Compound & System & Method & O-H bond distance (most positive H) [angstrom] & Zero-point vibrational energy [kJ/mol] & Number of atoms coordinated to Co \\
\hline
[Co(C$_{6}$H$_{4}$O$_{7}$)(H$_{2}$O)$_{3}$]⁻ anion in water & octahedral, singlet, ligand bound by 1 alcohol O and 2 carboxyl O; ligand, in any protonation state: citrate & B3LYP-D4/C-PCM with no outer waters & 0.973 & 484.7 & 6 \\